crystal, space group, system, functional, remark, result
silicon (Si), "Fd-3m, cubic", "iron replacing silicon at the Frank partial dislocation bordering an inserted extra plane, Burgers vector 1/3⟨111⟩, line along ⟨110⟩, fault plane (111), core structure: 5/7 ring, with every atom fourfold, one defect per 15.4 Å of line", HSE06 on r2SCAN geometries, the same calculation in r2SCAN missed its lab check, "binding energy to the dislocation (positive if they attract, Fermi level 0.19 eV above the valence band) 1.62 eV; binding energy to the dislocation (positive if they attract, Fermi level 0.8 eV above the valence band) 1.22 eV"
ruthenium (Ru), "P63/mmc, hexagonal", Y substituting for Ru at the (10-12) coherent twin boundary, PBEsol on r2SCAN geometries, not checked against measurements; the reference site may not be converged, "segregation energy (on the tighter site in the fault plane, negative if bound) 0.374 eV; segregation energy (on the lowest site near the fault, negative if bound) -1.499 eV"
amorphous In-Ga-Zn-O (In:Ga:Zn = 1:1:4), -, "O atom (neighbours Ga at 1.81 Å (which has 3 O), Zn at 1.99 Å (4 O), In at 2.11 Å (6 O); 2.96 Å from the defect) at an O vacancy (charge +1; the missing O was bonded to 1 Ga and 2 Zn; nearest metals Zn at 1.8 Å, Ga at 1.9 Å, Zn at 2.3 Å, Zn at 3.5 Å and Zn at 3.6 Å)", r2SCAN meta-GGA, a learned potential made the glass; this form is never the stable one in HSE06, net s spin on the atom (in its PAW sphere) 0.006 electrons; net p spin on the atom (in its PAW sphere) 0.088 electrons
amorphous In-Zn-O with In:Zn = 1:5, -, "Zn atom (neighbours O at 1.91, 1.92 and 1.94 Å; nearest metal Zn at 2.99 Å; 2.37 Å from the defect) at an O vacancy (charge +2; the missing O was bonded to 4 Zn; nearest metals Zn at 2.0 Å, Zn at 2.4 Å, Zn at 2.4 Å, Zn at 2.5 Å and Zn at 3.2 Å)", r2SCAN meta-GGA, such values missed their lab check; a learned potential made the glass; includes a lasting rearrangement of the glass, quadrupole coupling C_Q of ⁶⁷Zn 51.9 MHz; field-gradient asymmetry η 0.11
charge-compensated Y/Ti co-doped polar orthorhombic Hf0.5Zr0.5O2 (Pca2_1) with Y on 6.25% and Ti on 3.12% of cation sites and vacancies on 1.56% of O sites, -, "stress-free, one quasi-random Zr15Hf14Y2TiO63 cell, uniform polarization reversal with oxygen crossing the cation planes, through Pbcm", r2SCAN+rVV10, this method missed its lab check; real films switch at far lower fields, intrinsic coercive field from the path's steepest slope (forward) 15.3 MV/cm; intrinsic coercive field from the path's steepest slope (backward) 17.0 MV/cm
reaction of adsorbed SiBr with adsorbed H to give adsorbed HBr and adsorbed Si on the Si-terminated (10-12) surface of TaSi2, -, -, RPBE//rev-vdW-DF2, not checked against measurements, reaction energy (each species adsorbed separately) 1.21 eV
Si vacancy with added H near the interface of HfO2/SiO2 on Si0.75Ge0.25(001) strained to Si, -, "3.1 Å into the Si0.75Ge0.25 from interface 1, the upper (001) face of Si0.75Ge0.25 against SiO2", HSE06 hybrid DFT, one site in one model; one charge is only metastable; this method missed its lab check, transition level above valence band of Si0.75Ge0.25 (+1/0) -0.06 eV; transition level above valence band of Si0.75Ge0.25 (-1/-2) 1.19 eV
polar orthorhombic (Pca21) ZrO2, -, "(101) film at -3% biaxial strain, single domain, axis 1 the long one and 3 along the polarization as counted from fluorite", r2SCAN+rVV10, not checked against measurements, "piezoelectric constant d33,f of a clamped film (along its normal) -7.66 pm/V"
N2 adsorbed on Si/Ti-terminated C54-TiSi2(131) (axes a < b < c), -, -, r2SCAN+rVV10//rev-vdW-DF2, the same calculation in rev-vdW-DF2 missed its lab check on binding energies, harmonic free energy of adsorption at 10 Pa (200 °C) 0.39 eV; harmonic free energy of adsorption at 10 Pa (300 °C) 0.63 eV; harmonic free energy of adsorption at 10 Pa (400 °C) 0.87 eV
niobium nitride (NbN), "P-6m2, hexagonal", "Al diffusing by the vacancy mechanism, on Nb's site, paired with a vacancy of Nb, rich limits set by the pure elements or spontaneous vacancies, ignoring other compounds", r2SCAN meta-GGA, this method missed its lab check; diffusion in real samples may be far faster, activation energy of diffusion with equilibrium vacancies (Nb-rich) 5.69 eV; activation energy of diffusion with equilibrium vacancies (N-rich) 3.03 eV
Mo2N, I41/amd, "Co migration by the vacancy mechanism, on Mo's site, paired with a vacancy of Mo", PBEsol on r2SCAN geometries, "not checked against measurements; the host's order may not be its lowest; the perfect host can distort, which makes this less sure; a lower path may be missing; activation energies built on it missed their lab check", migration barrier (in all three dimensions) 2.43 eV; top of the highest hop in which the guest moves (above the lowest guest-vacancy pair) 1.18 eV
alpha-alumina, -, "missing O atom neighboring a substitutional C impurity at the O site, charge +1, spin 1/2, about C1 symmetry", r2SCAN on HSE06 geometries, -, net spin on all the Al atoms 0.08 electrons; net spin on all the C atoms 0.75 electrons; net spin on all the O atoms 0.17 electrons
α-cristobalite SiO2(101) with 4.9 single Si-OH groups per nm², -, "reaction O-TaCl4* + Si2H6 → O-TaHCl3* + SiH2(SiH3)Cl (ligand swap with a co-reactant; following O-H* + TaCl5 → O-TaCl4* + HCl; the grafted Ta is bonded to one O and one OH of the surface), 1.63 nm² cell", ωB97M-V//r2SCAN+rVV10, not checked against measurements, "activation barrier (from the adsorbed state) 1.12 eV; transition-state energy (relative to the separated reactants) 0.61 eV; reverse barrier (from the adsorbed products) 0.52 eV; overall barrier (largest rise from any state to a later one, desorption included) 1.12 eV"
w-aluminum nitride, -, "H interstitial neighboring a missing N atom, charge +1, spin 1/2, about C1 symmetry, nucleus: N with 4 Al at 1.86 to 1.89 Å, 1.86 Å from the atom with the most spin, mean of 2 alike", PBEsol on HSE06 geometries, this charge is never the stable one, isotropic ¹⁴N hyperfine coupling a 16.3 MHz; axial ¹⁴N hyperfine coupling b (A∥ = a + 2b) 2.21 MHz; net spin on the atom (in its Voronoi cell) 0.050 electrons
bare tungsten(110), -, "reaction Hf(OtBu)4 → Hf(OtBu)3* + OtBu* (Hf(OtBu)4 = tetrakis(tert-butoxo)hafnium) at a full inhibitor layer of butylphosphonic acid (bound by BuPO3H2 → PC4H10O3* + ½ H2; 5.4 per nm²), less one molecule per cell,, 1.48 nm² cell, gas at 10 Pa", transition-state theory on rev-vdW-DF2//r2SCAN+rVV10, "not checked against measurements; a surface atom is drawn up, over an unknown barrier; from a constrained structure, not a true saddle; the inhibitors move aside, over an unknown barrier; the reference layer relaxed to a lower form; with estimated vibrations", log10 of the rate constant of the reaction from the adsorbed state in s⁻¹ (250 °C) -92.7
amorphous In-Ga-Zn-O (In:Ga:Zn = 4:2:3), -, "In atom (neighbours O at 2.12, 2.19, 2.19, 2.23, 2.24 and 2.47 Å; nearest metal Zn at 3.09 Å; 4.97 Å from the defect) at an O vacancy (charge +1; the missing O was bonded to 3 In and 1 Zn; nearest metals Zn at 2.0 Å, In at 2.1 Å, In at 2.6 Å, In at 3.1 Å and Zn at 3.6 Å)", r2SCAN meta-GGA, not checked against measurements; a learned potential made the glass; it may ionize in a larger cell; this method's Ga and In couplings were 30 to 70% too small in two measured radicals; the isotropic part lacks core polarization; this form is never the stable one in HSE06, isotropic ¹¹⁵In hyperfine coupling 233 MHz; principal ¹¹⁵In hyperfine value (smallest in size) 228 MHz; principal ¹¹⁵In hyperfine value (middle in size) 229 MHz; principal ¹¹⁵In hyperfine value (largest in size) 242 MHz
the reaction H2O* → OH* + H* on Al-terminated RuAl(100) precovered with 20.5 O per nm², -, 1.07 nm² cell, harmonic transition-state theory on r2SCAN+rVV10//rev-vdW-DF2, "the same calculation in rev-vdW-DF2 missed its lab check on clean surfaces' barriers; the layer has a lower arrangement that the search missed; the barrier may be too high, as the path starts above the reactants' lowest state; the surface itself rearranges; the layer rearranges into a higher form than its reference, and a lower one may exist; may include a further rebuilding of the surface", "log10 of the reaction probability per collision from the gas (300 °C, if the layer doesn't block it) -9.6"
the reaction CH3C* → CH3* + C* on Co/Si-terminated CoSi(100), -, -, harmonic transition-state theory on rev-vdW-DF2, this method missed its lab check on barriers; the surface itself rearranges, "log10 of the backward rate constant in s⁻¹ (300 °C, per site at unit coverages) 3.0"
Na on Ti's site in amorphous TiSi, -, mean over sites, r2SCAN meta-GGA, not checked against measurements; a learned potential made the glass; only 1 site gave a value; sites were chosen for an easy hop of the host's atom, activation energy of the vacancy hop relative to Ti's own (barrier difference less binding) -0.90 eV
hcp Ru(10-10) substrate with a thin melt-and-quench TaN coating, -, "layer of 43 atoms per nm², mean of 2 samples, cut with its top layer 0.78 Å above the next, 92 Å² surface cell", LAK + Boltzmann transport, the same calculation in r2SCAN missed its lab check; a learned potential made the layer, "diffuseness 1 - p of electron scattering (share of drift momentum lost, 0 if specular) 0.718; added resistivity times thickness per surface of a thick film (averaged over current directions) 4.85 μΩ cm nm; added resistivity times thickness per surface of a thick film (current along [1-210]) 6.28 μΩ cm nm; added resistivity times thickness per surface of a thick film (current along [0001]) 3.42 μΩ cm nm"
amorphous TiO2 film surface with an areal OH density of 4.1/nm², -, "reaction O-H* + MoO2Cl2 → O-MoO2Cl* + HCl at a full inhibitor layer of butylphosphonic acid (bound by BuPO3H2 + OH* → PC4H10O3* + H2O; 3.4 per nm²), less one molecule per cell,, 1.46 nm² cell, gas at 10 Pa", transition-state theory on r2SCAN+rVV10, not checked against measurements; a lower path may exist; an unconfirmed saddle; one patch of a glass that a learned potential made; the reference layer relaxed to a lower form; with estimated vibrations, Arrhenius activation energy of the reaction from the adsorbed state (400 °C) 1.31 eV; log10 of the prefactor of the reaction from the adsorbed state in s⁻¹ (400 °C) 13.2; log10 of the rate constant of the reaction from the adsorbed state in s⁻¹ (400 °C) 3.4; log10 of the reaction probability per collision (400 °C) -9.8
an O vacancy with added H and F near the interface of amorphous Al2O3 on amorphous InGaZn4O7, -, 0.2 Å into the amorphous Al2O3 from interface 1, r2SCAN meta-GGA, one site in one model; a nearby site is lower; a lower state of another sort isn't counted; not checked against measurements, binding energy (positive if bound) relative to a free H atom and a free F atom (charge +1 before and after) 6.45 eV
electron-attachment-induced OH loss from gas-phase Ti(OH)4 giving Ti(OH)3⁻, -, -, PBE0-D3(BJ)//ωB97X-D3(BJ), not checked against measurements, thermochemical threshold energy at 0 K 4.32 eV
rutile GeO2, P42/mnm, interstitial Cl, r2SCAN with HSE06 band edges + a polaron self-interaction correction, a lower state may be missing; a charge may not be stable; the host's gap may be too narrow, transition level above valence band (+1/0) 3.00 eV; transition level below conduction band (+1/0) 0.76 eV
a free-standing (111) film of 5 cation layers cut from polar orthorhombic (Pca21) HfO2, -, "polar axis c, with 1 × (O replaced by N on the positive face and O replaced by F on the negative face) per 45 Å² cell", r2SCAN+rVV10, not checked against measurements, mean bond length of O bound to 4 cations (at the polarization's negative face) 2.17 Å; mean Bader charge of O bound to 4 cations (at the polarization's negative face) -1.33 e
the intermediate in the aqueous cleavage of the Ge-Si bond of Ge(SiH3)(OH)2-SiH3 (a cluster model of SiGe) by HCl, -, "3 further explicit waters, etchant at 1 mol/L, its parts already together, direct path with no adduct; at this point: with the bond broken and a new group on the center", B3LYP-D4/C-PCM, -, Ge-Si distance (bond to the leaving group) 4.155 Å; Ge-Cl distance (new bond) 2.205 Å; angle between the new bond and the bond to the leaving group 128 degrees
gas-phase formation of Ga(CH3O)(CH3)2 and CH4 from Ga(CH3)3 and CH3OH by protonolysis, -, -, ωB97M-V//ωB97X-D3(BJ), this method missed its lab check on activation energies, "activation enthalpy at 298 K (from separated reactants, singlet path) 31.8 kJ/mol"
reactant complex of the gas-phase reaction Hf(CH3)2Cp2 + Si(O)(OSiH3)3 → Hf(CH2)(CH3)Cp2 + Si(OH)(OSiH3)3, -, "doublet; second reactant: a molecular model of a non-bridging oxygen, which is an Si-O radical; surface modeled: silica", ωB97X-D3(BJ), -, C-H distance (bond that the reaction breaks) 1.10 Å; C-H Mayer bond order (bond that the reaction breaks) 0.81; O-H distance (bond that the reaction forms) 2.22 Å; O-H Mayer bond order (bond that the reaction forms) 0.00
"aqueous conversion of [Zn(C6H4O2)(OH)(H2O)]⁻ (distorted tetrahedral, singlet, ligand bound by 2 phenolic O) to [Zn(C6H4O2)(OH)]⁻ (trigonal planar, singlet, ligand bound by 2 phenolic O)", -, "balanced by liquid water; ligand, in any protonation state: catecholate", r2SCAN-D4/SMD//B3LYP-D4 with no outer waters, not checked against measurements, standard Gibbs energy change at 25 °C 15.6 kJ/mol
CH3N(CH3)CH2C(CH3)O adsorbed on the Si-terminated NiSi2(111) surface, -, -, RPBE//rev-vdW-DF2, the same calculation in rev-vdW-DF2 missed its lab check, "adsorption energy (negative if bound) -0.32 eV; formation energy (against CH4(g), H2O(g), NH3(g) and H2(g)) 6.05 eV"
clean (111) surface of copper, -, "Cl atom (in Cl4Mo; bonded to Mo, and to 2 Cu of the surface; one of 2 alike) of the adsorbed product of the step MoCl5 → MoCl4* + Cl*, coverage 1.14 per nm²", RPBE ΔSCF on r2SCAN+rVV10 geometries, not checked against measurements; the product may have lower forms, "core-level Cl 2p3/2 binding-energy shift (relative to Cl bonded to H in gaseous HCl, after adding the adsorbate-free surface's work function) -4.26 eV"
2H-WS2 (space group P63/mmc) with Nb replacing 3.12% of the W atoms (5.7×10²⁰ cm⁻³), -, "bulk layered crystal, periodic array of neutral dopants, at the undoped r2SCAN+rVV10 lattice, no spin-orbit coupling", LAK on r2SCAN+rVV10 geometries, not checked against measurements, "dopant scattering potential for holes (rms matrix element times cell volume, between states 0.57 Å⁻¹ apart and 0.52 eV from the band edge) 87 eV Å³"